Compound & Space group & Functional & Result \\
\hline
Ba$_{2}$Ru$_{2}$Ge$_{2}$N & C2/m & r²SCAN & magnitude of e²qQ/h at the Ru site 14.6 MHz; highest NQR transition frequency for Ru 3.96 MHz; electric field gradient (EFG) V$_{zz}$ at germanium nuclei 6.33 ×10²¹ V/m²; η of the EFG at Ge 0.10; magnitude of e²qQ/h at the Ge site 30.0 MHz; highest NQR transition frequency for Ge 4.99 MHz \\
Rb$_{2}$ZrBi$_{2}$ intermetallic & Ibam & r²SCAN+rVV10 & magnitude of e²qQ/h at the Zr site 27.8 MHz; highest NQR transition frequency for Zr 8.35 MHz; electric field gradient (EFG) V$_{zz}$ at bismuth nuclei 36.8 ×10²¹ V/m²; η of the EFG at Bi 0.17; magnitude of e²qQ/h at the Bi site 376 MHz; highest NQR transition frequency for Bi 62.5 MHz \\